r2SCAN run on In1 P1 Sr1 [No. 62], (100) slab, 7.4 Å slab finished: work function Φ = 3.68 eV
r2SCAN run on NiAgCu2Al6 [P3m1] finished: formation energy from the elements = -0.25 eV atom⁻¹